Simulation summary

Formula	Symmetry	Theory	Result
Ba2FeO3F	P4/nmm	r2SCAN+SOC	magnetic anisotropy constant -0.12 MJ/m³; magnetic anisotropy energy -0.086 meV per magnetic atom
MnSO4	Pmn21	r2SCAN+SOC	magnetic anisotropy constant 0.034 MJ/m³; magnetic anisotropy energy 0.015 meV per magnetic atom
Li2MnV2S6	#12	r2SCAN+SOC	magnetic anisotropy constant 0.041 MJ/m³; magnetic anisotropy energy 0.016 meV per magnetic atom; magnetic anisotropy field 0.24 T; magnetic hardness parameter 0.53; bound on the energy product 37 kJ/m³
MnCo2Al4	#166	r2SCAN+SOC	magnetic anisotropy constant -0.18 MJ/m³; magnetic anisotropy energy -0.10 meV per magnetic atom
La2CoSb4	#115	r2SCAN+SOC	magnetic anisotropy constant 0.072 MJ/m³; magnetic anisotropy energy 0.087 meV per magnetic atom
VIr	Cmmm	r2SCAN+SOC	magnetic anisotropy constant 0.0006 MJ/m³; magnetic anisotropy energy 0.0002 meV per magnetic atom
MgFeIr2	#123	r2SCAN+SOC	magnetic anisotropy constant 0.70 MJ/m³; magnetic anisotropy energy 0.25 meV per magnetic atom
Cu3NiSe4	P-43m	r2SCAN+SOC	magnetic anisotropy constant -0.15 MJ/m³; magnetic anisotropy energy -0.15 meV per magnetic atom